compound & symmetry & system & theory & remark & result \\
\hline
hexagonal InGaO3 & P63/mmc & Fe substituting for Ga, 1 in 6 & TASK & - & total magnetic moment per cell 5 Bohr magnetons; largest local spin magnetic moment μ_spin 4.206 Bohr magnetons \\
lithium iodate & P3 & Cd atom occupying a Li lattice site, site fraction 1/6 & r²SCAN+rVV10 & - & total magnetic moment per cell 0.924 Bohr magnetons; largest local spin magnetic moment μ_spin 0.057 Bohr magnetons \\
Cd2HgTe3 & C2 & vanadium atom occupying a Cd lattice site, V doping level: 25% & AM05+U & doubtful: the moment doesn't fit the electron count, so bands are partly filled on this k-mesh & total magnetic moment per cell 2.792 Bohr magnetons; largest local spin magnetic moment μ_spin 2.602 Bohr magnetons \\
tetragonal tungsten trioxide & P4/ncc & Sc atom occupying a W lattice site, site fraction 1/8 & r2SCAN meta-GGA & doubtful & total magnetic moment per cell 3 Bohr magnetons \\
Mn2HfWO8 & Cmmm & N substituting for O (next to 2 Mn and 1 W), 1 in 16 & B3LYP & not the ground state; doubtful: the moment doesn't fit the electron count, so bands are partly filled on this k-mesh & total magnetic moment per cell 14.5 Bohr magnetons; largest local spin magnetic moment μ_spin 3.677 Bohr magnetons \\
Ba4NiSbO8 & P2/m & Sr atom occupying a Ba lattice site (site 2 of 2), site fraction 1/8 & TASK & - & total magnetic moment per cell 2.008 Bohr magnetons; largest local spin magnetic moment μ_spin 1.005 Bohr magnetons \\
Mn4AlC2As & P-6m2 & Zn substituting for As, 1 in 4 & AM05 & doubtful & total magnetic moment per cell 30.61 Bohr magnetons \\
MnCu3Al6 & P3m1 & Hg atom occupying an Al lattice site (site 3 of 6), site fraction 1/24 & rev-vdW-DF2 & doubtful & total magnetic moment per cell 5.293 Bohr magnetons \\
VPt12Au3 & P4/mmm & neutral Au vacancy (site 2 of 2), 32-atom cell & r2SCAN meta-GGA & doubtful & total magnetic moment per cell 1.537 Bohr magnetons \\
magnesium nitride & Ia-3 & Br atom occupying a N lattice site (site 2 of 2), site fraction 1/16 & DFT-LDA & doubtful & total magnetic moment per cell 0.442 Bohr magnetons; largest local spin magnetic moment μ_spin 0.043 Bohr magnetons \\
palladium selenite & - & P atom occupying an O lattice site (3-fold site) in a sheet, site fraction 1/18 & MS1 & - & total magnetic moment per cell 1 Bohr magnetons; largest local spin magnetic moment μ_spin 0.347 Bohr magnetons \\
BaV3O8 & P21/m & La atom occupying a Ba lattice site, site fraction 1/4 & r²SCAN+rVV10 & - & total magnetic moment per cell 5 Bohr magnetons; largest local spin magnetic moment μ_spin 0.869 Bohr magnetons \\
ordered Mg0.4Cd0.6Se0.4Te0.6 & I-4m2 & Na atom occupying a Mg lattice site, site fraction 1/6 & DD-PBE0 & doubtful & total magnetic moment per cell 0.250 Bohr magnetons; largest local spin magnetic moment μ_spin 0.085 Bohr magnetons \\
Zn4P6N12O & I-43m & Ga substituting for Zn, 1 in 8 & r2SCAN meta-GGA & - & total magnetic moment per cell 1 Bohr magnetons; largest local spin magnetic moment μ_spin 0.197 Bohr magnetons \\
TaCo2 & Fd-3m & Sc atom occupying a Ta lattice site, site fraction 1/8 & r2SCAN meta-GGA & doubtful & total magnetic moment per cell 22.98 Bohr magnetons \\
ilmenite-type zinc metasilicate & - & Cu atom occupying a Si lattice site, site fraction 1/8 & DD-r²SCANH & - & total magnetic moment per cell 1 Bohr magnetons; largest local spin magnetic moment μ_spin 0.994 Bohr magnetons \\
Cu3Nb2O8 & P-1 & Ce atom occupying a Nb lattice site, site fraction 1/4 & HSE03 & not the ground state & total magnetic moment per cell 5 Bohr magnetons; largest local spin magnetic moment μ_spin 0.753 Bohr magnetons \\
Ag2H2OFI & P21 & S atom occupying a F lattice site, site fraction 1/4 & DFT (PBEsol) & - & total magnetic moment per cell 1 Bohr magnetons; largest local spin magnetic moment μ_spin 0.223 Bohr magnetons \\
chalcopyrite silver aluminum selenide & - & Ti atom occupying an Al lattice site, site fraction 1/10 & r²SCAN+rVV10 & - & total magnetic moment per cell 1 Bohr magnetons; largest local spin magnetic moment μ_spin 0.872 Bohr magnetons \\
vanadium oxydifluoride & P1 & Sc atom occupying a vanadium lattice site (site 4 of 4), site fraction 1/12 & r2SCAN meta-GGA & - & total magnetic moment per cell 10 Bohr magnetons; largest local spin magnetic moment μ_spin 1.371 Bohr magnetons \\
Ta3V3O13 & Cm & N substituting for O (site 12 of 13), 1 in 26 & sX-LDA & - & total magnetic moment per cell 7 Bohr magnetons; largest local spin magnetic moment μ_spin 1.947 Bohr magnetons \\
CaBiO3 & R3 & Sn atom occupying a Bi lattice site (site 1 of 2), site fraction 1/6 & MS1 & - & total magnetic moment per cell 1 Bohr magnetons; largest local spin magnetic moment μ_spin 0.157 Bohr magnetons \\
AgInGeO4 & I-4 & neutral Ge vacancy, 28-site supercell & DFT (PBEsol) & doubtful: the moment doesn't fit the electron count, so bands are partly filled on this k-mesh & total magnetic moment per cell 1.644 Bohr magnetons; largest local spin magnetic moment μ_spin 0.162 Bohr magnetons \\
Sr2GeSe4 & Ama2 & As substituting for Se (3-fold site), 1 in 16 & DFT-LDA & - & total magnetic moment per cell 1 Bohr magnetons; largest local spin magnetic moment μ_spin 0.276 Bohr magnetons \\
ordered In0.4Ga0.4Al0.2N & Cm & Si atom occupying a N lattice site (next to 2 Ga and 2 In), site fraction 1/25 & r2SCAN meta-GGA & - & total magnetic moment per cell 1 Bohr magnetons; largest local spin magnetic moment μ_spin 0.204 Bohr magnetons \\
rorisite (CaFCl) & P4/nmm & neutral Cl vacancy, under +1.2% of biaxial strain in the (001) plane, 24-atom cell & DFT (PBEsol) & - & total magnetic moment per cell 1 Bohr magnetons; largest local spin magnetic moment μ_spin 0.024 Bohr magnetons \\
cinnabar-type HgSe & P3221 & Re substituting for Hg, 1 in 12 & DFT (PBEsol) & - & total magnetic moment per cell 1.088 Bohr magnetons; largest local spin magnetic moment μ_spin 0.668 Bohr magnetons \\
SrCuTeF & P4/nmm & Y atom occupying a Sr lattice site, Y doping level: 25% & r2SCAN meta-GGA & - & total magnetic moment per cell 1 Bohr magnetons; largest local spin magnetic moment μ_spin 0.204 Bohr magnetons \\
Sr2Sb2O2S3 & C2/m & neutral Sb self-interstitial, 27-site supercell & AM05 & doubtful: the moment doesn't fit the electron count, so bands are partly filled on this k-mesh & total magnetic moment per cell 0.783 Bohr magnetons; largest local spin magnetic moment μ_spin 0.101 Bohr magnetons \\
ScIn2CrO6 & R3 & Mg atom occupying a Cr lattice site, site fraction 1/4 & DFT (PBEsol) & - & total magnetic moment per cell 8 Bohr magnetons; largest local spin magnetic moment μ_spin 2.247 Bohr magnetons \\
Co3Al3Si & R-3m & As atom occupying a Si lattice site, site fraction 1/4 & DFT (PBEsol) & doubtful & total magnetic moment per cell 2.842 Bohr magnetons \\
Ta3Nb2V2N7 & P3m1 & Sn atom occupying a Nb lattice site (site 1 of 2), Sn doping level: 12.5% & r²SCAN+D3(BJ) & doubtful & total magnetic moment per cell 0.250 Bohr magnetons; largest local spin magnetic moment μ_spin 0.034 Bohr magnetons \\